Computed values

compound; symmetry; functional; remark; excess enthalpy over a mechanical mixture of Fm-3m KBr and Fm-3m KH [meV atom⁻¹]
K2HBr; P4/mmm; rSCAN; doubtful: it includes the strain energy of another functional's geometry; 67.09